Calculated properties

Compound  Space group  System  Theory  Remark  Result
wurtzite-type ZnO with cadmium substituted on 25% of the cation sites  -  stress-free, one quasi-random Zn36Cd12O48 cell, single domain  DFT (LDA)  not checked against measurements; the gap is narrow, which makes responses unsure  elastic constant C11 196 GPa; elastic constant C12 131 GPa; elastic constant C13 118 GPa; elastic constant C33 200 GPa; elastic constant C44 31 GPa
gas-phase dissociative electron attachment e⁻ + HfF(NMe2)3 → Hf(NMe2)3⁻ + F  -  -  B2GP-PLYP-D3(BJ)//ωB97X-D3(BJ)  not checked against measurements  thermochemical threshold energy at 0 K 6.89 eV
dimolybdenum nitride  I4_1/amd  free-standing (101) slab, 0.37 nm thick,, 6 atomic layers, both faces Mo-terminated and cut 0.94 Å above the next Mo/N layer  DFT (r2SCAN)  magnetic here, unlike the bulk, perhaps spuriously  relaxed interlayer spacing (layers 1 and 2 from the top) 0.656 Å; relaxed interlayer spacing (layers 2 and 3 from the top, negative as they have swapped) -0.154 Å; relaxed interlayer spacing (layers 3 and 4 from the top) 1.273 Å
Σ17 (410)[001] symmetric tilt grain boundary in rutile SnO2  -  -  DFT (r2SCAN)  not checked against measurements; a lower structure may exist; may depend on the cell's size  work of separation to the crystal's plain, relaxed faces 3.02 J/m²